First-principles data

GeSi5 [P3m1] (on the lattice of SnSi5) was studied in PET-OMat-S (machine-learned potential), where its VRH shear modulus G equals 54.93 GPa, its VRH-averaged elastic modulus E equals 124.9 GPa, its elastic modulus C11 equals 137.4 GPa, its elastic modulus C12 equals 22.18 GPa, its elastic modulus C13 equals 14.10 GPa and its elastic modulus C33 equals 140.9 GPa. Within rSCAN, Ca3PbS [Pm-3m] (at 1 GPa) (remark: doubtful: differences from other cells or methods may come from unequal k-meshes, smearings or other settings) is found to have a VRH shear modulus G of 31.85 GPa, a VRH-averaged elastic modulus E of 76.94 GPa, an elastic modulus C11 of 112.4 GPa, an elastic modulus C12 of 9.62 GPa, an elastic modulus C44 of 22.89 GPa and a νH of 0.208. Within PET-OMAD-S (machine-learned potential), LuInAl₂As₄ [P4/mmm] is found to have a VRH shear modulus G of 27.07 GPa, a VRH-averaged elastic modulus E of 72.58 GPa, an elastic modulus C11 of 117.7 GPa, an elastic modulus C12 of 72.57 GPa, an elastic modulus C13 of 37.21 GPa and an elastic modulus C33 of 153.4 GPa. HfZrTi2S8 [C2/m] was studied in PET-OMAD-S (machine-learned potential), where its VRH shear modulus G equals 29.01 GPa, its VRH-averaged elastic modulus E equals 71.52 GPa, its νH equals 0.233, its longitudinal sound speed in the polycrystalline material equals 4.444 km s⁻¹, its shear sound speed (polycrystalline) equals 2.622 km s⁻¹ and its Debye temperature (elastic) equals 316.6 K.